Calculated properties

When Mg3SeTe2 in Cm is calculated with rMS-RPBEl, the volume is 32.2 Å³ per atom. We ran r2SCAN+rVV10 on HfTiSnS6 in Cm and found that its formation energy is -1.31 eV per atom. We ran HSE06 on neutral antisite Hf on the Ti sublattice (site 1 of 3) in Ti3Hf2C2N3 in Imm2 (50-atom cell, chemical potentials of the pure elements) (remark: doubtful: it includes the strain energy of another functional's geometry) and found that its formation energy is -0.24 eV. We ran PBEsol on MgCoAs in Pnma and found that its elastic Debye temperature is 399.0 K. When ScTiNi2 in P4/mmm is calculated with PBEsol, the density of states within about 0.2 eV of the Fermi level is 1.018 states/eV per atom, the mean Fermi velocity is 3.209 10⁵ m/s, the shear modulus (Hill average) is 43.77 GPa, the Young's modulus (Hill average) is 118.7 GPa, the elastic constant C11 is 186.8 GPa and the elastic constant C12 is 117.1 GPa. When the Ti2W (110) surface in I4/mmm (film thickness 9.0 Å) is calculated with r2SCAN, the work function is 4.64 eV. When Cu4Mg2SiGeSe7S in Pm is calculated with HSE06, the mean distance from S to its 4 nearest neighbours is 2.327 Å and the mean distance from Se to its 4 nearest neighbours is 2.450 Å. We ran PBEsol on the SnGe3S2Se2 (11-20) surface in R3m (film thickness 5.9 Å) and found that its ionization energy is 4.65 eV. We ran PET-OMat-S (machine-learned potential) on NaZr2AsTe2 in R-3m (remark: without LO-TO splitting) and found that its highest zone-center phonon is 245 cm⁻¹. We ran PET-MAD-S 1.6 (machine-learned potential) on MgZnHg2STe3 in Amm2 and found that its shear modulus (Hill average) is 14.89 GPa, its Young's modulus (Hill average) is 39.89 GPa, its highest zone-centre vibration of the computed cell is 291.6 cm⁻¹, its energy of mixing from MgZn3STe3 and MgHg3STe3 in the Amm2 structure is 16.90 meV/atom, its Poisson's ratio (Hill average) is 0.340 and its longitudinal speed of sound in a polycrystal is 3.163 km/s. When Cd3Zn3S4Se2 in C2 is calculated with rev-vdW-DF2 (remark: doubtful: it includes the strain energy of another functional's geometry), the formation energy is -0.72 eV per atom. We ran optPBE-vdW on Li substituting for Zn (14-fold site) in NbCu2Zn3 in P4/mmm (1 in 12) (remark: doubtful: it includes the strain energy of another functional's geometry) and found that its substitution energy is -0.23 eV. When a neutral Se interstitial in Pb8Se3Te5 in P2/m (32-atom cell, from the pure elements) is calculated with PET-OMAD-S (machine-learned potential), the formation energy is 1.37 eV. We ran HSE06 on a neutral Ti vacancy defect (site 1 of 2) in sodium lanthanum titanate (NaLaTi2O6) in R3 (supercell of 40 atoms) and found that its theoretical widest gap near the Fermi level is 1.769 eV, its theoretical gap between filled and empty levels is 0.000 eV, its net spin moment of the cell is 4 μB and its largest spin moment on one atom is 0.762 μB. We ran r2SCAN+D3(BJ) on ordered InSe0.5S0.5 in Imm2 and found that its lattice constant a is 3.948 Å, its lattice constant b is 33.40 Å and its lattice constant c is 6.825 Å. When P replacing N in Sc3SnN2 in P63/mmc (1/12 substitution) is calculated with LDA, the density of states within about 0.4 eV of the Fermi level is 0.262 states/eV per atom. We ran r2SCAN on the NiAsO4 (110) surface in I41md (film thickness 13.2 Å) and found that its magnetic moment is 0.17 μB per atom. We ran r2SCAN on the SrRhBi (010) surface in P21/m (film thickness 6.8 Å) and found that its work function is 3.35 eV. When neutral antisite Zr on the Zn sublattice in ZrCo2Zn in P4/mmm (32-atom cell, chemical potentials of the pure elements) is calculated with OFR2 (remark: doubtful: it includes the strain energy of another functional's geometry), the formation energy is 0.22 eV. When Ge replacing Si in Ir3NiSi2 in P-4m2 (1/8 substitution) is calculated with r2SCAN, the density of states within about 0.4 eV of the Fermi level is 0.575 states/eV per atom. When Ti replacing Y in SrYF5 in C2/c (1/4 substitution) is calculated with HSE06, the theoretical widest gap near the Fermi level is 3.866 eV, the theoretical gap between filled and empty levels is 3.836 eV, the net spin moment of the cell is 1 μB and the largest spin moment on one atom is 0.828 μB. We ran SevenNet-0 (machine-learned potential) on Se replacing Te in K2TeBr4I2 in I4/m (1/4 substitution) and found that its substitution energy is 1.29 eV. When the ZrNi3Ge2 (10-10) surface in P63/mmc (film thickness 3.4 Å) is calculated with PBEsol, the work function is 4.54 eV. When Ga0.6Al0.4Sb (alloy, F-43m) is measured, the band gap is 1.16 eV (300 K, cast ingot, p-type 8.6e17 to 2.8e18 cm-3, optical). We ran HISS on ordered Ga0.6Al0.4Sb in C2 and found that its theoretical band gap is 1.60 eV. When Bi replacing Te (site 2 of 4) in Cd4ZnSTe4 in Cm (1/12 substitution) is calculated with HSE06, the substitution energy is 2.33 eV. When the SrHOBr (010) surface in C2/m (film thickness 10.6 Å) is calculated with HSE06, the ionization energy is 6.78 eV. When neutral antisite As on the B sublattice (site 1 of 2) in In2B2PAs3 in Cm (32-atom cell, chemical potentials of the pure elements) is calculated with vdW-DF3-opt1 (remark: doubtful: it includes the strain energy of another functional's geometry), the formation energy is 0.22 eV. When In substituting for Pt (next to 6 Te) in mitrofanovite Pt3Te4 in R-3m (1 in 12) is calculated with r2SCAN, the density of states within about 0.4 eV of the Fermi level is 0.381 states/eV per atom. We ran r2SCAN+SOC on W replacing Mo (next to 9 Ge) in TaMo3Ge7Si in Pm (1/6 substitution) and found that its density of states within about 0.4 eV of the Fermi level is 0.217 states/eV per atom. We ran HSE06 on the Ag2AlBO4 (100) surface in I-4 (film thickness 9.6 Å) and found that its theoretical band gap is 2.40 eV. When Zn3CuSn3SiP8 in C2 is calculated with r2SCAN, the formation energy is -0.23 eV per atom. We ran HSE12 on RbCaCO3F in P-6m2 (remark: doubtful) and found that its hole mass (harmonic mean over directions) is 1.641 m_e.